Formula; Space group; Method; Remark; Result
triclinic RuP₄; -; optB88-vdW//rev-vdW-DF2; not checked against measurements; "free energy of formation from the elements (solid Ru + black phosphorus) at 200 °C, harmonic approximation -0.415 eV atom⁻¹; free energy of formation from the elements (solid Ru + black phosphorus) at 300 °C, harmonic approximation -0.409 eV atom⁻¹; free energy of formation from the elements (solid Ru + black phosphorus) at 400 °C, harmonic approximation -0.403 eV atom⁻¹"
anti-CdI2-type Ta₂C; -; RPBE//rev-vdW-DF2; not checked against measurements; "Gibbs energy of formation, harmonic approximation, 200 °C -0.598 eV atom⁻¹; Gibbs energy of formation, harmonic approximation, 300 °C -0.593 eV atom⁻¹; Gibbs energy of formation, harmonic approximation, 400 °C -0.588 eV atom⁻¹"
orthorhombic RuB₂; -; RPBE//rev-vdW-DF2; "not checked against measurements; has imaginary modes"; "Gibbs energy of formation, harmonic approximation, 200 °C -0.304 eV atom⁻¹; Gibbs energy of formation, harmonic approximation, 300 °C -0.305 eV atom⁻¹; Gibbs energy of formation, harmonic approximation, 400 °C -0.307 eV atom⁻¹"
WCl5; C2/m; rev-vdW-DF2; "not checked against measurements; open d shells are described poorly without a U"; "Gibbs free energy of formation at 200 °C from solid W and Cl₂ gas at 1 bar (harmonic approximation) -0.686 eV atom⁻¹; Gibbs free energy of formation at 300 °C from solid W and Cl₂ gas at 1 bar (harmonic approximation) -0.624 eV atom⁻¹; Gibbs free energy of formation at 400 °C from solid W and Cl₂ gas at 1 bar (harmonic approximation) -0.564 eV atom⁻¹"
A15 Nb3Al; Pm-3n; optB88-vdW//rev-vdW-DF2; not checked against measurements; "Gibbs energy of formation, harmonic approximation, 200 °C -0.172 eV atom⁻¹; Gibbs energy of formation, harmonic approximation, 300 °C -0.172 eV atom⁻¹; Gibbs energy of formation, harmonic approximation, 400 °C -0.172 eV atom⁻¹"
rhodium phosphide Rh₃P₂; P4̄m2; rev-vdW-DF2; "not checked against measurements; has imaginary modes"; "free energy of formation from the elements (solid Rh + black phosphorus) at 200 °C, harmonic approximation -0.672 eV atom⁻¹; free energy of formation from the elements (solid Rh + black phosphorus) at 300 °C, harmonic approximation -0.674 eV atom⁻¹; free energy of formation from the elements (solid Rh + black phosphorus) at 400 °C, harmonic approximation -0.676 eV atom⁻¹"
titanium phosphide Ti₅P₃; Pnma; rev-vdW-DF2; not checked against measurements; "free energy of formation from the elements (solid Ti + black phosphorus) at 200 °C, harmonic approximation -1.146 eV atom⁻¹; free energy of formation from the elements (solid Ti + black phosphorus) at 300 °C, harmonic approximation -1.141 eV atom⁻¹; free energy of formation from the elements (solid Ti + black phosphorus) at 400 °C, harmonic approximation -1.136 eV atom⁻¹"
orthorhombic Ru₂Si₃; -; rev-vdW-DF2; not checked against measurements; "Gibbs energy of formation, harmonic approximation, 200 °C -0.580 eV atom⁻¹; Gibbs energy of formation, harmonic approximation, 300 °C -0.580 eV atom⁻¹; Gibbs energy of formation, harmonic approximation, 400 °C -0.579 eV atom⁻¹"
m-Nb₁₂O₂₉; -; optB88-vdW//rev-vdW-DF2; "not checked against measurements; has imaginary modes; open d shells are described poorly without a U"; "Gibbs free energy of formation at 200 °C from solid Nb and O₂ gas at 1 bar (harmonic approximation) -2.566 eV atom⁻¹; Gibbs free energy of formation at 300 °C from solid Nb and O₂ gas at 1 bar (harmonic approximation) -2.502 eV atom⁻¹; Gibbs free energy of formation at 400 °C from solid Nb and O₂ gas at 1 bar (harmonic approximation) -2.438 eV atom⁻¹"
Ti3O5; C2/m; RPBE//rev-vdW-DF2; not checked against measurements; "Gibbs free energy of formation at 200 °C from solid Ti and O₂ gas at 1 bar (harmonic approximation) -2.463 eV atom⁻¹; Gibbs free energy of formation at 300 °C from solid Ti and O₂ gas at 1 bar (harmonic approximation) -2.404 eV atom⁻¹; Gibbs free energy of formation at 400 °C from solid Ti and O₂ gas at 1 bar (harmonic approximation) -2.345 eV atom⁻¹"
intermetallic Hf₂Al; I4/mcm; optB88-vdW//rev-vdW-DF2; not checked against measurements; "Gibbs energy of formation, harmonic approximation, 200 °C -0.244 eV atom⁻¹; Gibbs energy of formation, harmonic approximation, 300 °C -0.241 eV atom⁻¹; Gibbs energy of formation, harmonic approximation, 400 °C -0.239 eV atom⁻¹"
titanium bromide Ti₇Br₁₆; Pnnm; r²SCAN+rVV10//rev-vdW-DF2; "not checked against measurements; has imaginary modes; open d shells are described poorly without a U"; "Gibbs free energy of formation at 200 °C from solid Ti and Br₂ gas at 1 bar (harmonic approximation) -1.323 eV atom⁻¹; Gibbs free energy of formation at 300 °C from solid Ti and Br₂ gas at 1 bar (harmonic approximation) -1.266 eV atom⁻¹; Gibbs free energy of formation at 400 °C from solid Ti and Br₂ gas at 1 bar (harmonic approximation) -1.210 eV atom⁻¹"